DFT results

RuSn4 (P3121) was studied in r2SCAN+rVV10, where its calculated E_g equals 0.00 eV.

Within PBEsol, NbMn8Co3 (P3m1) is found to have a calculated E_g of 0.00 eV.

Within HSE06+D3, Hf2Zr2Se7Te (Pm) (+1.5% uniaxial strain along [100], other dimensions held) is found to have a calculated E_g of 0.49 eV.

Within DD-PBE0, Cs5AuO2Se (P4/mmm) is found to have a calculated E_g of 3.17 eV.

Within HSE06, HfWN2 (P-6) (biaxial ε_∥ = -0.8%, (10-10) plane) is found to have a calculated E_g of 0.00 eV.

NiAuAgIn2 (P3m1) (-1% uniaxial strain along [11-20]) was studied in MS0, where its calculated E_g equals 0.00 eV.

Within HSE06, Ca4H6BrCl (C2/m) (+3% strain applied along the [010] axis) is found to have a calculated E_g of 2.63 eV.

Ba2Sr2SnS5 (P1) (P1 order with 56% unlike pairs) was studied in ωB97X, where its calculated E_g equals 6.76 eV.

Within GW (G0W0@HSE06), AlB6As7 (R3) is found to have a calculated E_g of 2.05 eV.

Ca2MgO3 (P-3m1) was studied in HSE06, where its calculated E_g equals 5.73 eV.

Ru3Ge (Pm-3m) was studied in HISS, where its calculated E_g equals 0.00 eV.

stannite-type MgCu2SnS4 was studied in MS1, where its calculated E_g equals 0.58 eV. Measurements on it find a band gap of 1.6 eV.

An atomically thin sheet of PdNb2S6 was studied in r2SCAN+rVV10, where its calculated E_g equals 0.00 eV.

C10H8N6 (P21/c) (under +2.25% shear between [100] and [010]) was studied in SCAN0, where its calculated E_g equals 4.85 eV.

Within r²SCAN, tetragonal KNbO3 (biaxial ε_∥ = -1%, (110) plane) is found to have a calculated E_g of 1.98 eV.

Within HSE12s, MnPd4Au (P-1) is found to have a calculated E_g of 0.00 eV.

Bi3S4 (R-3m) (+1.6% biaxial strain in the (0001) plane) was studied in HISS, where its calculated E_g equals 0.00 eV.

Within HSE12s, ZrPt6Cu (P4/mmm) is found to have a calculated E_g of 0.00 eV.

MgY3Al2 (P4/mmm) was studied in HSE06, where its calculated E_g equals 0.00 eV.

Ba2PtCuSb2 (P-6m2) was studied in MN12-SX, where its calculated E_g equals 0.00 eV.

N-Nb2O5 (C2/m) (biaxial ε_∥ = +3%, (100) plane) was studied in HSE06, where its calculated E_g equals 2.90 eV. When unstrained Nb2O5 (phase not stated) is measured, the band gap is 3.4 eV (approximate).

ThCr2Si2-type BaRh2As2 was studied in rev-vdW-DF2, where its calculated E_g equals 0.00 eV.

W4IrPtNi2Al8 (Fmm2) was studied in r²SCAN, where its calculated E_g equals 0.00 eV.

Within r²SCAN, Mg3Cu2Zn2P4 (P-3m1) (-0.8% strain applied along the [11-20] axis) is found to have a calculated E_g of 0.00 eV.

PtF4 (I41md) (-0.75% uniaxial strain along [110]) was studied in LDA, where its calculated E_g equals 1.23 eV.

Within HSE06, ScAlO3 (R-3c) is found to have a calculated E_g of 5.80 eV.

SnTe (P63/mmc) (initial structure: NiAs type) was studied in MS2, where its calculated E_g equals 0.00 eV. Experimentally, SnTe (NaCl type, Fm-3m) has a band gap of 0.18 eV (at L).

Within HSE06+D3, AsNO2F6 (C2/m) (under an applied pressure of 1 GPa) is found to have a calculated E_g of 6.08 eV.

VTe2 (P63mc) was studied in TPSS, where its calculated E_g equals 0.00 eV.

Within r²SCAN, Sr2CaMgCl8 (Cmmm) (biaxial ε_∥ = +1%, (100) plane) is found to have a calculated E_g of 5.47 eV.

Within HSE06, GdAg2In (Pm-3m) is found to have a calculated E_g of 0.00 eV.

PdCu4Ag (F-43m) (at the lattice parameters of PdCu4In) was studied in PBEsol, where its calculated E_g equals 0.00 eV.